Computed values

Sb4S2Se3Te (Pm) by rev-vdW-DF2 (remark: doubtful) → real part of the complex refractive index at 193 nm 1.079
Sr2ZrO2Se2 (I4/mmm) by PBEsol → real part of the complex refractive index at 193 nm 2.233, optical extinction coefficient at a wavelength of 193 nm 1.829, n_avg (long-wavelength limit, mean over directions) 2.541
CaCdMo2O8 (No. 82) by PBEsol → real part of the complex refractive index at 193 nm 2.508, optical extinction coefficient at a wavelength of 193 nm 0.968, n_avg (long-wavelength limit, mean over directions) 2.133, birefringence Δn (ne − no) -0.005
Ga3Al3N4Sb2 (No. 156) by r2SCAN-L → real part of the complex refractive index at 193 nm 1.446
SnTiO3 (No. 167) by PBEsol (remark: doubtful: two programs disagree under PBEsol) → real part of the complex refractive index at 193 nm 1.631, optical extinction coefficient at a wavelength of 193 nm 2.172
Rb2PtF5 (No. 123) by PBEsol → real part of the complex refractive index at 193 nm 2.306, optical extinction coefficient at a wavelength of 193 nm 0.521
SbRuO3 (No. 221) by r2SCAN → real part of the complex refractive index at 193 nm 1.791, optical extinction coefficient at a wavelength of 193 nm 2.181
AuZn5 (No. 65) by PBEsol (remark: doubtful: two programs disagree under PBEsol) → real part of the complex refractive index at 193 nm 0.553
K2MgCl2I2 (No. 139) by LDA → real part of the complex refractive index at 193 nm 2.432, optical extinction coefficient at a wavelength of 193 nm 1.554, n_avg (long-wavelength limit, mean over directions) 1.835, birefringence Δn (ne − no) 0.054
Ag6InSn (P-6m2) by r2SCAN (remark: doubtful: two programs disagree under PBEsol) → real part of the complex refractive index at 193 nm 0.952
Li4CdN2 (No. 12) by PBEsol (remark: doubtful: it relaxed to a cell whose proportions differ from the given one's by over 8%) → real part of the complex refractive index at 193 nm 1.517, optical extinction coefficient at a wavelength of 193 nm 1.237, n_avg (long-wavelength limit, mean over directions) 2.617
Pd3Pb (No. 221) by PBEsol (remark: doubtful: two programs disagree under PBEsol) → real part of the complex refractive index at 193 nm 1.279
D022 Pd3In, under +3.6% shear between [100] and [001] by PBEsol (remark: doubtful: two programs disagree under PBEsol) → real part of the complex refractive index at 193 nm 1.440
In3Ga3NSb5 (No. 25) by r2SCAN (remark: doubtful) → real part of the complex refractive index at 193 nm 0.813
PdIn2F5 (No. 123) by r2SCAN → real part of the complex refractive index at 193 nm 1.046, optical extinction coefficient at a wavelength of 193 nm 1.284
PtCu3 (Pmm2), -1% uniaxial strain along [010] by PBEsol (remark: doubtful) → real part of the complex refractive index at 193 nm 1.254
HgPbSe (P4/nmm) by WC → real part of the complex refractive index at 193 nm 0.743, optical extinction coefficient at a wavelength of 193 nm 1.446
Lu2Pt3Pd3 (No. 47) by PBEsol (remark: doubtful: two programs disagree under PBEsol) → real part of the complex refractive index at 193 nm 1.262
ordered Ga0.8Al0.2P (No. 119), at 6 gigapascals by DD-r2SCANH (remark: doubtful) → real part of the complex refractive index at 193 nm 2.188
Pt3CuAl4 (No. 47) by PBEsol (remark: doubtful: two programs disagree under PBEsol) → real part of the complex refractive index at 193 nm 1.668
Hf2N2Se (No. 71) by HSE06 (remark: doubtful: two programs disagree under PBEsol) → real part of the complex refractive index at 193 nm 1.872
Fr3CsBrCl3 (No. 38) by PBEsol → real part of the complex refractive index at 193 nm 2.070, optical extinction coefficient at a wavelength of 193 nm 0.426, n_avg (long-wavelength limit, mean over directions) 1.622
MgPb3Se2Te2 (No. 35) by mBJ (remark: doubtful) → real part of the complex refractive index at 193 nm 1.363
Mg4IrPtAl2 (P-6m2) by r2SCAN (remark: doubtful: two programs disagree under PBEsol) → real part of the complex refractive index at 193 nm 1.308